First-principles data

* Ba$_2$Cu$_2$O$_3$ (C2/m): r2SCAN ΔH$_f$ -1.83 eV per atom
* LuNaO$_2$ (I4$_1$/amd): r2SCAN static ε$_r$ 18.5
* fluorine (coordination number 3) next to Ge and La in the ZrO$_2$ host with μ(O) at −3.7 eV relative to its reference: VASP (PBEsol, Makov-Payne) (remark: Fermi level 2 eV below the conduction edge) energy cost of forming the defect 1.94 eV
* AlGeZr$_2$ (Amm2): r2SCAN ΔH$_f$ -0.77 eV per atom
* TcO3F (P21): r²SCAN+rVV10 net magnetization 0.00 μB per atom
* CuLaNi$_4$ (P$\bar{6}$m2): r2SCAN crystal density 8.51 g/cm^3, formation energy with respect to competing phases 2 meV/atom, atomization energy per atom 4.63 eV per atom, total DOS at the Fermi energy 0.74 per eV per atom
* Re(0001)-supported Ag$_3$Pt with an applied strain of −1.4% at 90 °C: VASP (RPBE) minimum energy change for swapping with a second-layer atom 0.90 eV, ΔE$_{ads}$(CO) -1.35 eV, M–CO stretching frequency of atop CO 448 1/cm, ν(C–O) of atop CO 2032 1/cm
* Zn2PN3 (Cmc21): r2SCAN calculated min. direct gap 3.85 eV
* Al$_2$CoCuPt$_4$ (P4/mmm): r2SCAN largest atom-resolved magnetic moment 2.01 Bohr magnetons, saturation magnetic polarisation J$_s$ 0.22 T, absolute DOS spin polarization at E$_F$ 39 %, energetic preference for ferromagnetism over the lowest-lying alternative ordering 5 meV per magnetic atom
* Al$_2$Si$_2$U (Cmmm): r2SCAN crystal density 6.69 g/cm^3, formation energy with respect to competing phases 51 meV/atom, atomization energy per atom 4.61 eV per atom, total DOS at the Fermi energy 0.62 per eV per atom
* Ir$_3$Sn$_5$Ta (P3m1): r2SCAN ΔH$_f$ -0.38 eV per atom
* Ga-doped Ge (10^20.15 cm⁻³) grown at 600 °C: our DFT code (r²SCAN) log10 hole carrier concentration (cm-3) 20.15, E$_A$ − E$_V$ 0.00847 eV, log10 of the solid solubility limit in atoms/cm³ 20.75, dopant chemical potential relative to saturation -0.419 eV
* SrSn3S4 (Cm): an optimally tuned hybrid (PBE-based) tuned short-range exact-exchange mixing parameter 27.0 %, ⟨r²⟩ − ⟨r⟩² of the Wannier function used for tuning 2.17 Å²
* 60 nm Ga-doped Ge (2×10¹⁹ cm⁻³) on As-doped Ge (1×10¹⁶ cm⁻³) after annealing at 750 °C for 0.3 s: r²SCAN solubilities by mass action, with pair-diffusion equations active dopant concentration at the surface 2.00 10¹⁹ cm⁻³
* GaAs, doped with 10^18.2 cm⁻³ Be, grown at 550 °C with anion share 0.55 and 10^−1 bar of hydrogen, annealed at 400 °C: VASP (PBEsol) (remark: an upper limit) compensating charge density (log10 of the value in cm⁻³) 12
* TlPO4 (Cmcm), (112) surface: HSE06, with the vacuum from r²SCAN+rVV10 HSE06 ionization potential 8.73 eV, E$_{vac}$ − E$_C$ (HSE06) 6.15 eV
* O$_7$Si$_2$Sr$_2$Zn(111) surface (P$\bar{4}$2$_1$m): r2SCAN γ$_{surf}$ 1.26 J/m^2
* Cd$_3$Cl$_{16}$HgLi$_8$ (Pm): HSE06 calculated band-gap energy 3.76 eV
* Ag$_2$F$_6$Pt (P$\bar{3}$): r²SCAN, with faces that a learned potential relaxed and DFT didn't formation energy of a 5 nm nanoparticle from MLIP-relaxed slabs (no DFT relaxation) -1.422 eV per atom
* CaPtSr(110) surface (F$\bar{4}$3m): PBE E$_{vac}$ − E$_F$ 2.71 eV
* ordered Rb$_{0.5}$K$_{0.5}$I (Fm$\bar{3}$m): r2SCAN net magnetization 0.00 μB per atom
* Al$_2$La$_2$MgS$_7$ (P$\bar{4}$2$_1$m): r2SCAN mean atomic volume 24.6 Å^3/atom
* SeTeTi (P3m1): r²SCAN+D4 ΔH$_f$ -1.07 eV per atom
* KPt$_2$Si$_2$ (I4/mmm): PBE crystal density 8.21 g/cm^3, atomization energy per atom 4.70 eV per atom, total DOS at the Fermi energy 0.44 per eV per atom